According to r²SCAN+rVV10, bilayer Mn3Te4 (remark: this method failed a lab check: work of separation) has a separation work of 0.531 J/m^2.

According to r²SCAN+rVV10, NdRhO₃ (100) [Pnma] deposited on ZnGeAs₂ (110) [I-42d] has an interface separation energy of 1.82 J/m^2, a shortest nearest-neighbour distance across the interface of 1.83 Å and an interfacial dipole of -0.276 eV.